Simulation summary

Q: What does r2SCAN give for Mg on Si's site next to interstitial H in 4H-SiC [P63mc] (on the quasi-cubic site of Si, net spin 2 μB at charge +1 and 1 μB at charge 0, in a metastable form at charge +1) (remark: one charge would lose its carrier to a band; such energies were too low in their lab check)?
A: The vertical photoluminescence energy for electron capture at charge +1 is 2.41 eV and the vertical absorption energy for exciting a valence band electron to the defect at charge +1 is 0.19 eV.

Task: estimate the DD-r²SCAN result for As on Ga's site in beta-Ga2O3 [C2/m] (on the Ga site with 6 O neighbours at a mean 2.00 Å, net spin 1 μB at charge +1 and 0 μB at charge 0, in a metastable form at charge +1) (remark: one charge is never the lowest (negative U); such values missed their lab check).
Answer: vertical photoluminescence energy for electron capture at charge +1 0.79 eV and vertical optical transition energy for electron ionization at q = 0 3.59 eV

Task: estimate the HISS result for a tungsten substitutional on hafnium complexed with a silicon substitutional on hafnium (WHf–SiHf) in monoclinic HfO2 [P21/c] (total magnetic moment 1 μB for q = +1 and 2 μB for q = 0, metastable configuration at q = +1) (remark: such values missed their lab check).
Answer: vertical photoluminescence energy for electron capture at charge +1 1.80 eV and vertical optical transition energy for electron ionization at q = 0 3.79 eV

Q: What does DD-r²SCAN give for a carbon substitutional on silicon complexed with a carbon substitutional on silicon (CSi–CSi) in beta-Si3N4 (total magnetic moment 0 μB for q = 0 and 1 μB for q = -1, metastable configuration at q = -1) (remark: one charge is never the lowest (negative U); the pair isn't bound at some charges; such values missed their lab check)?
A: The vertical photoluminescence energy for electron capture at charge 0 is 1.86 eV, the vertical optical transition energy for electron ionization at q = -1 is 3.94 eV, the Eem^vert (h⁺ capture, initial q = -1) is 3.01 eV and the vertical absorption energy for exciting a valence band electron to the defect at charge 0 is 5.09 eV.

Task: estimate the DD-r²SCAN result for Mg on Hf's site next to a vacancy of O in HfZrO4 [Pc] (on the O site with 2 Hf + 1 Zr neighbours at a mean 2.11 Å, net spin 0 μB at charge 0 and 1 μB at charge -1) (remark: such values missed their lab check).
Answer: vertical photoluminescence energy for electron capture at charge 0 0.44 eV and vertical optical transition energy for electron ionization at q = -1 2.74 eV

Task: estimate the HSE06 result for Cr on Al's site in wurtzite AlN [P63mc] (net spin 1 μB at charge +2 and 2 μB at charge +1) (remark: such energies were too low in their lab check).
Answer: vertical photoluminescence energy for electron capture at charge +2 4.70 eV and vertical absorption energy for exciting a valence band electron to the defect at charge +2 0.89 eV